Simulation summary

Cu2Cd3Ge2S8 in P-4, tetragonal, (001)-oriented surface / r2SCAN / γ_surf 0.55 J/m²
RaPdSi in P213, (100) surface / r2SCAN / γ_surf 0.85 J/m²
LiSbTe2 in R-3m, rhombohedral, (0001)-oriented surface / r2SCAN (remark: may be polar) / γ_surf 0.50 J/m²
InGa4Sb5 in Imm2, (110) surface / r2SCAN / γ_surf 0.64 J/m²